When ZrHfC2 (P-6m2) is calculated with r2SCAN, the resistivity ρ at 300 K is 16.4 μΩ·cm.
We ran rigid-ion Morse (force field) on rock-salt strontium oxide (Fm-3m) (biaxial ε_∥ = -3%, (001) plane) and found that its energy difference ΔE with respect to the unstrained lattice is 20.91 meV atom⁻¹ and its mean in-plane stress (negative in compression) is -7.155 GPa.
We ran PBEsol on TiWCo6 intermetallic (P-6m2) and found that its a-axis length is 5.024 Å, its unit-cell parameter c is 4.047 Å, its density is 10.99 g/cm3 and its nearest-neighbor distance averaged over all atoms is 2.439 Å.
We ran PBEsol on ZrHfCSi (P4/mmm) and found that its C13 is 59.26 GPa, its C33 is 356.4 GPa, its C44 is 66.34 GPa, its isotropically averaged Drude plasma energy is 2.962 eV, its in-plane Drude plasma frequency is 3.114 eV and its Drude plasma energy ħω_p along the c axis is 2.630 eV.
When ZrSiC2 (P3m1) (biaxial ε_∥ = -1.5%, (0001) plane) is calculated with PBEsol, the polycrystalline transverse sound velocity is 3.186 km s⁻¹ and the θ_D^el is 455.7 K.
When potassium cadmium phosphide (KCdP) (P4/nmm) is calculated with PBEsol, the CBM effective mass is 0.11 m0.
We ran PBEsol on 4H-Ag (P63/mmc) (started as P63/mmc) and found that its phonon-limited basal-plane resistivity at 300 K is 1.827 μΩ·cm, its c-axis resistivity due to electron-phonon scattering at 300 K is 1.790 μΩ·cm, its dimensionless electron–phonon coupling λ_el-ph is 0.130 and its 300 K electron mean free path is 48.32 nm. In experiments on Ag (Fm-3m), the resistivity is 1.6 μΩ cm (300 K), the resistivity is 1.63 μΩ cm (293 K) and the electron–phonon coupling constant is 0.1 (point-contact (transport-like) lambda, free-electron model, point-contact spectroscopy).
We ran HSE06@PBE on CsAu (Pm-3m) (-3.6% uniaxial strain along [001], other dimensions held) and found that its calculated direct gap E_g,dir is 1.381 eV.